Crystal  Symmetry  Case  Theory  Result  lab value
BaY2O4  Fd-3m  -  HSE06 hybrid DFT  theoretical E_g^dir 5.262 eV; harmonic mean of the directional hole effective masses 1.338 m0; isotropic shear modulus μ (Hill approximation) 36.97 GPa; E_Hill 99.95 GPa; elastic stiffness c11 142.7 GPa; elastic stiffness c12 97.40 GPa  BaY2O4 (orthorhombic, Pnma): Young's modulus = 108 GPa
monoclinic NiCu2Sn4  C2/m  uniaxially strained by +2% along [001], zero transverse strain  r2SCAN meta-GGA  lowest optical phonon frequency at Γ (imaginary shown as negative) 71.54 cm⁻¹  -
orthorhombic AgAu2PSe4  I222  external pressure of 1.5 GPa  HSE06 hybrid DFT  theoretical band gap 1.6 eV  -
tetragonal AgGaSn2  P4/mmm  -  r²SCAN+rVV10+SOC  average volume per atom 22 Å3/atom  -